Calculated properties

r²SCAN+rVV10 run on C6H10N3O6PZn (P-1) finished: m_e* (DOS) = 7.3 m₀, effective DOS N_c (T = 300 K) = 4.9e+20 per cm³, E_CB2 − E_CB1 = 0.00 eV, m_h = 22 m₀, effective hole mass for density of states calculations = 14 m₀, effective density of states at the valence band edge at 300 K = 1.3e+21 per cm³